1. Ru (#194), Ti-Cl complex (substitutional Ti and off-center substitutional Cl on two Ru sites), 96-atom host supercell: r2SCAN d(Ti–Cl) in the lowest-energy structure found 2.30 Å